First-principles data

Task: estimate the MACE-MPA-0 (machine-learned potential) result for C2MoSi (R3m).
Answer: c44 66.90 GPa

Q: What does DFT (PBE) give for Al4CoFe2Ni (P4/mmm)?
A: The electronic density of states near the Fermi level (within about 0.4 eV) is 0.528 states/eV per atom and the ΔH_mix relative to FeNiAl2 (Fm-3m) and FeCoAl2 (Fm-3m) is -17.69 meV/atom.

As measured, TiO2 (rutile, P42/mnm) has a mean surface energy of 2.2 J/m² (anhydrous surface).
Task: estimate the DFT-LDA result for rutile titanium dioxide(1 0 0) surface (P4_2/mnm) (9.2 Å film) (remark: doubtful: it includes the strain energy of another functional's geometry).
Answer: specific surface energy 1.11 J/m^2

Task: estimate the DFT (PBEsol) result for body-centered cubic niobium(0 0 1) surface (14.7 Å film).
Answer: average nearest-neighbour interatomic distance 2.779 Å, extent of the slab's atomic coordinates along the surface normal 12.76 Å and minimum nearest-neighbour distance 2.728 Å

Task: estimate the DFT (PBE) result for ordered Zr0.6Ti0.4N(1 0 0) surface (C2/m) (7.1 Å film).
Answer: E_vac − EF 2.73 eV

Q: What does r2SCAN meta-GGA give for ordered LiCl0.5I0.5(11-20) surface (R-3m) (10.0 Å film) (remark: doubtful: it includes the strain energy of another functional's geometry)?
A: The specific surface energy is 0.20 J/m^2.

Q: What does mBJ give for HfKLiN2 (Pmm2)?
A: The computed largest energy gap near the Fermi level is 3.424 eV and the computed highest occupied to lowest unoccupied eigenvalue gap is 3.424 eV.

Task: estimate the DFT (PBEsol) result for Au2Pd(0 0 1) surface (I4/mmm) (12.1 Å film) (remark: doubtful: the k-mesh, or the interpolation on it, may be too coarse).
Answer: electronic density of states near the Fermi level (within about 0.2 eV) 0.424 states/eV per atom

Task: estimate the DFT (PBEsol) result for ordered In0.5Ga0.5P (P3m1).
Answer: heat of formation -0.26 eV per atom

Q: What does PET-OMAD-S (machine-learned potential) give for Pt2GeSi (P21/m)?
A: The shear modulus (VRH average) is 56.92 GPa and the Young's modulus E in the Hill approximation is 153.7 GPa.

Experimentally, the (110) surface of InSb (F-43m) has an electron affinity of 4.59 eV (single crystal, (110) face, photoelectric threshold minus gap).
Task: estimate the PBE+D3(BJ) result for zinc-blende indium antimonide(1 1 0) surface (F-43m) (9.4 Å film).
Answer: electron affinity χ 3.86 eV

Task: estimate the revPBE result for NiSi2Zr(1 0 0) surface (Pmn2_1) (7.7 Å film) (remark: doubtful: it includes the strain energy of another functional's geometry).
Answer: specific surface energy 1.17 J/m^2

Task: estimate the PET-MAD-S 1.6 (machine-learned potential) result for Cs2NO11Os4 (P1) (close pair) (remark: doubtful).
Answer: pairwise interaction energy ΔE_int (positive = repulsive) 0.075 eV

In the lab, In0.5Al0.5N (alloy, wurtzite, P63mc) shows an optical gap of 2.56 eV (film, sputtered on sapphire, degenerate n-type 10^20-10^21 cm-3, Burstein-Moss shifted).
Task: estimate the HSE06@PBE result for a neutral Al antisite on the In site (AlIn) in ordered In0.5Al0.5N (Pmn2_1) (32-atom cell).
Answer: computed largest energy gap near the Fermi level 2.201 eV and computed highest occupied to lowest unoccupied eigenvalue gap 2.201 eV

Task: estimate the SCAN result for an Au substitutional on Zn (AuZn) in Cu4Zn (I4/m) (25% Au).
Answer: electronic density of states near the Fermi level (within about 0.4 eV) 0.271 states/eV per atom

Task: estimate the r2SCAN meta-GGA result for P substituting for O in MnO2 (P42nm) (1 in 24) (remark: doubtful: it includes the strain energy of another functional's geometry).
Answer: substitutional energy 2.86 eV

Q: What does r²SCAN+D4 give for Ag2In3(0001) surface (P-3m1) (11.7 Å film) (remark: doubtful: it includes the strain energy of another functional's geometry)?
A: The specific surface energy is 0.63 J/m^2.

Task: estimate the DFT (PBEsol) result for PtSSn(0 0 1) surface (P2_13) (9.2 Å film).
Answer: specific surface energy 1.00 J/m^2

Task: estimate the PET-MAD-S 1.6 (machine-learned potential) result for zinc-blende Sn0.5Ge0.5(1 1 0) surface (4.4 Å film, hydrogen-capped).
Answer: surface energy referenced to the bulk and molecular H2 0.506 J/m^2

Q: What does revPBE give for Hf5N6Zr (C2/m) (remark: doubtful: it includes the strain energy of another functional's geometry)?
A: The heat of formation is -1.76 eV per atom.

Q: What does DFT (PBE) give for Ru3Ta (Pm-3m)?
A: The electronic density of states near the Fermi level (within about 0.4 eV) is 1.114 states/eV per atom.

Task: estimate the MACE-MPA-0 (machine-learned potential) result for a neutral native Zr interstitial (Zr_i) in ordered Hf0.75Zr0.25O2 (Pmm2) (24-atom cell, from the pure elements).
Answer: defect formation energy 4.91 eV

Task: estimate the DFT (PBEsol) result for the (001) surface of scheelite-type LuVO4 (I41/a) (5.5 Å film).
Answer: specific surface energy 0.74 J/m^2

Q: What does SevenNet-l3i5 (machine-learned potential) give for the (11-20) surface of GaAlInP3 (P3m1) (7.9 Å film)?
A: The specific surface energy is 0.66 J/m^2.

Task: estimate the DFT-LDA result for NiAs-type titanium monosulfide(10-10) surface (13.8 Å film).
Answer: E_vac − EF 4.26 eV

Q: What does DFT (PBEsol) give for the (100) surface of In2GaSb3 (I-4m2) (9.0 Å film)?
A: The specific surface energy is 0.47 J/m^2.

Q: What does SCAN give for ZrPtSi (F-43m) (remark: doubtful: it includes the strain energy of another functional's geometry)?
A: The heat of formation is -1.29 eV per atom.

Q: What does DFT (PBEsol) give for Hg substituting for Al in Ga3AlO6 (R3) (1 in 4)?
A: The substitutional energy is 9.42 eV.

Q: What does PBE0@PBE give for ferroelectric orthorhombic zirconium dioxide(1 0 0) surface (10.6 Å film)?
A: The valence band maximum below the vacuum level is 8.70 eV.

Task: estimate the PET-OMat-S+D3(BJ) (machine-learned potential) result for a neutral Te vacancy (site 3 of 3) in Sb4SeTe5 (P-1) (30-atom cell, from the pure elements).
Answer: defect formation energy 1.71 eV

Q: What does DFT (PBE) give for a S substitutional on Br (SBr) in cesium bromide (I4/mmm) (under -1.5% of biaxial strain in the (001) plane, 1 in 16) (remark: doubtful)?
A: The largest atomic spin magnetic moment is 0.437 μ_B.

Q: What does MACE-MPA-0 (machine-learned potential) give for L10 PdPt?
A: The heat of formation is -0.03 eV per atom.